Computed values

rev-vdW-DF2 gives an ordered monolayer of the thiol C11H24S (R-SH → RS* + ½ H2, R = undecyl) on bare NiAl(110) surface (packing density 4.33 molecules/nm², 1 per supercell) (remark: this kind of calculation missed its lab check; such tilts were far too large) a tilt of the tails from the surface normal of 44 degrees.